First-principles data

quartz (silicon(IV) oxide) (space group P3₂21, trigonal), carbon at the oxygen position, charge 0, spin 1, about C1 symmetry, nucleus: O with 2 Si at 1.61 to 1.62 Å, 2.78 Å from the atom with the most spin by PBEsol on HSE06 geometries -> ¹⁷O A_iso -7.17 MHz, ¹⁷O dipolar hyperfine coupling T (A∥ = a_iso + 2T) -3.18 MHz, ¹⁷O quadrupolar coupling constant C_Q -4.85 MHz, Voronoi spin population of the atom 0.045 electrons
m-hafnium dioxide, silicon at the hafnium position, charge -1, spin 1/2, about C1 symmetry, nucleus: O with 3 Hf at 2.07 to 2.15 Å, 2.66 Å from the atom with the most spin by r2SCAN on HSE06 geometries (remark: in a test radical the isotropic part was over 25% off the all-electron value) -> ¹⁷O A_iso -29.2 MHz, ¹⁷O dipolar hyperfine coupling T (A∥ = a_iso + 2T) -3.86 MHz
ordered Hf₀.₅Zr₀.₅O₂ (space group Pc, monoclinic), lanthanum at the zirconium position, polar orthorhombic phase, Hf and Zr in alternate (001) planes, charge +2, spin 3/2, about C1 symmetry, nucleus: O with 2 Hf at 2.08 to 2.09 Å, 1 O at 2.29 Å and 1 La at 2.43 Å, 4.4 Å from the atom with the most spin by r2SCAN on HSE06 geometries (remark: a lower, rearranged state exists; the ground state is unsure; the defect's images may have set the spin's place; in a test radical the isotropic part was over 25% off the all-electron value) -> ¹⁷O A_iso -22.2 MHz, ¹⁷O dipolar hyperfine coupling T (A∥ = a_iso + 2T) -19.2 MHz
magnesium monoxide (MgO), vacancy on the magnesium sublattice adjacent to interstitial hydrogen, charge +1, spin 1, about Cs symmetry, nucleus: O with 6 Mg at 2.08 to 2.14 Å, 5.11 Å from the atom with the most spin, mean of 2 alike by PBEsol on HSE06 geometries (remark: HSE06, which gave the structure, may spread the hole too far) -> ¹⁷O A_iso -0.55 MHz, ¹⁷O dipolar hyperfine coupling T (A∥ = a_iso + 2T) -2.76 MHz, ¹⁷O quadrupolar coupling constant C_Q -0.60 MHz, Voronoi spin population of the atom 0.040 electrons
α-aluminium oxide, tin at the aluminum position, charge 0, spin 1/2, about C3 symmetry, nucleus: O with 3 Al at 1.82 to 1.93 Å and 1 Sn at 2.07 Å, 2.07 Å from the atom with the most spin, mean of 3 alike by hybrid DFT (HSE06) (remark: this charge is never the stable one) -> ¹⁷O A_iso -137 MHz, ¹⁷O dipolar hyperfine coupling T (A∥ = a_iso + 2T) -21.8 MHz, ¹⁷O quadrupolar coupling constant C_Q 2.07 MHz, quadrupolar asymmetry parameter η_Q 0.56, Voronoi spin population of the atom 0.133 electrons, site-projected net spin of s character (PAW sphere) 0.015 electrons
anatase (titanium(IV) oxide), vacancy on the oxygen sublattice adjacent to a vacancy on the titanium sublattice, charge -1, spin 1/2, about Cs symmetry, nucleus: O with 2 Ti at 1.98 Å, with the most spin by DD-PBE0 on HSE06 geometries (remark: this charge is never the stable one) -> ¹⁷O A_iso -39.1 MHz, ¹⁷O dipolar hyperfine coupling T (A∥ = a_iso + 2T) -125 MHz, ¹⁷O quadrupolar coupling constant C_Q -14.5 MHz, Voronoi spin population of the atom 0.861 electrons
bixbyite yttrium(III) oxide, interstitial hydrogen, charge 0, spin 1/2, about C3 symmetry, nucleus: O with 4 Y at 2.26 to 2.32 Å and 1 H at 2.51 Å, 2.51 Å from the atom with the most spin, mean of 3 alike by PBEsol on HSE06 geometries (remark: this charge is never the stable one) -> ¹⁷O A_iso -9.97 MHz, ¹⁷O dipolar hyperfine coupling T (A∥ = a_iso + 2T) -9.06 MHz, ¹⁷O quadrupolar coupling constant C_Q -1.03 MHz, Voronoi spin population of the atom 0.057 electrons
zinc monoxide (ZnO), copper at the zinc position adjacent to a vacancy on the zinc sublattice, charge -1, spin 1, about Cs symmetry, nucleus: O with 1 Cu at 1.82 Å and 2 Zn at 1.94 Å, 1.82 Å from the atom with the most spin by r2SCAN on HSE06 geometries (remark: in a test radical the isotropic part was over 25% off the all-electron value) -> ¹⁷O A_iso -25.1 MHz, ¹⁷O dipolar hyperfine coupling T (A∥ = a_iso + 2T) -20.6 MHz
monoclinic zirconium oxide (space group P2₁/c, monoclinic), vacancy on the zirconium sublattice, charge -3, spin 1/2, about C1 symmetry, nucleus: O with 4 Zr at 2.18 to 2.30 Å and 1 O at 2.20 Å, 2.2 Å from the atom with the most spin by r2SCAN on HSE06 geometries (remark: this charge is never the stable one; in a test radical the isotropic part was over 25% off the all-electron value) -> ¹⁷O A_iso -65.3 MHz, ¹⁷O dipolar hyperfine coupling T (A∥ = a_iso + 2T) -35.6 MHz
sinoite (disilicon dinitride oxide), boron at the silicon position adjacent to interstitial hydrogen, charge +1, spin 1/2, about C1 symmetry, nucleus: O with 2 Si at 1.61 to 1.64 Å, 2.77 Å from the atom with the most spin by hybrid DFT (HSE06) -> ¹⁷O A_iso -3.08 MHz, ¹⁷O dipolar hyperfine coupling T (A∥ = a_iso + 2T) -4.35 MHz, ¹⁷O quadrupolar coupling constant C_Q -5.54 MHz, quadrupolar asymmetry parameter η_Q 0.16, Voronoi spin population of the atom 0.022 electrons, site-projected net spin of s character (PAW sphere) 0.001 electrons
α-quartz germanium oxide, vacancy on the germanium sublattice, charge -1, spin 1/2, about C1 symmetry, nucleus: O with 1 O at 1.45 Å and 1 Ge at 1.81 Å, part of the defect, 2.9 Å from the atom with the most spin by PBEsol on HSE06 geometries (remark: this charge is never the stable one; another electronic state than HSE06's) -> ¹⁷O A_iso -8.34 MHz, ¹⁷O dipolar hyperfine coupling T (A∥ = a_iso + 2T) -15.9 MHz, ¹⁷O quadrupolar coupling constant C_Q -16.7 MHz, Voronoi spin population of the atom 0.091 electrons
beta-gallia (space group C2/m, monoclinic), aluminum at the gallium position adjacent to an oxygen interstitial, charge -1, spin 1/2, on the Ga site with 6 O at a mean 2.00 Å, about C1 symmetry, nucleus: O with 2 Ga at 1.99 to 2.00 Å and 2 O at 2.12 to 2.13 Å, part of the defect and with the most spin by PBEsol on HSE06 geometries (remark: this charge is never the stable one) -> ¹⁷O A_iso -27.4 MHz, ¹⁷O dipolar hyperfine coupling T (A∥ = a_iso + 2T) -97.9 MHz, ¹⁷O quadrupolar coupling constant C_Q -7.57 MHz, Voronoi spin population of the atom 0.593 electrons
c-indium sesquioxide, zinc at the indium position adjacent to interstitial hydrogen, charge +1, spin 1/2, on the In site with 6 O at a mean 2.19 Å, about C1 symmetry, nucleus: O with 4 In at 2.14 to 2.29 Å, 2.66 Å from the atom with the most spin by hybrid DFT (HSE06) -> ¹⁷O A_iso -12.4 MHz, ¹⁷O dipolar hyperfine coupling T (A∥ = a_iso + 2T) -15.9 MHz, ¹⁷O quadrupolar coupling constant C_Q -1.33 MHz, quadrupolar asymmetry parameter η_Q 0.33, Voronoi spin population of the atom 0.089 electrons, site-projected net spin of s character (PAW sphere) 0.002 electrons
indium gallium zinc oxide (InGaZnO₄) (space group P2/m, monoclinic), nitrogen at the oxygen position adjacent to a vacancy on the zinc sublattice, Ga and Zn ordered in rows, charge -2, spin 1/2, on the O site with 2 Ga and 2 Zn at a mean 2.03 Å, about Cs symmetry, nucleus: O with 1 Zn at 2.13 Å and 3 In at 2.14 Å, 2.9 Å from the atom with the most spin by hybrid DFT (HSE06) -> ¹⁷O A_iso -6.68 MHz, ¹⁷O dipolar hyperfine coupling T (A∥ = a_iso + 2T) -2.88 MHz, ¹⁷O quadrupolar coupling constant C_Q 1.23 MHz, quadrupolar asymmetry parameter η_Q 0.06, Voronoi spin population of the atom 0.014 electrons, site-projected net spin of s character (PAW sphere) 0.001 electrons
rutile tin(IV) oxide, vacancy on the tin sublattice, charge -3, spin 1/2, about C1 symmetry, nucleus: O with 2 Sn at 2.06 to 2.10 Å, with the most spin by hybrid DFT (HSE06) -> ¹⁷O A_iso -50.9 MHz, ¹⁷O dipolar hyperfine coupling T (A∥ = a_iso + 2T) -133 MHz, ¹⁷O quadrupolar coupling constant C_Q -14.1 MHz, quadrupolar asymmetry parameter η_Q 0.70, Voronoi spin population of the atom 0.910 electrons, site-projected net spin of s character (PAW sphere) 0.013 electrons
hafnium(IV) silicate (HfSiO₄) (space group I4₁/amd, tetragonal), vacancy on the hafnium sublattice, charge -3, spin 1/2, about Cs symmetry, nucleus: O with 1 Si at 1.61 Å and 2 Hf at 2.13 to 2.30 Å, 2.74 Å from the atom with the most spin, mean of 2 alike by DD-PBE0 on HSE06 geometries (remark: this charge is never the stable one) -> ¹⁷O A_iso -1.12 MHz, ¹⁷O dipolar hyperfine coupling T (A∥ = a_iso + 2T) -4.00 MHz, Voronoi spin population of the atom 0.019 electrons
hexagonal La2O3 (space group P-3m1), vacancy of O, charge -1, spin 1/2, on the O site with 6 La at a mean 2.73 Å, about C3v symmetry, nucleus: O with 4 La at 2.31 to 2.40 Å, 2.37 Å from the atom with the most spin, mean of 3 alike by DD-PBE0 on HSE06 geometries (remark: this charge is never the stable one; the defect's images may have set the spin's place) -> ¹⁷O A_iso -1.09 MHz, ¹⁷O dipolar hyperfine coupling T (A∥ = a_iso + 2T) -3.13 MHz, ¹⁷O quadrupolar coupling constant C_Q 0.98 MHz, Voronoi spin population of the atom 0.062 electrons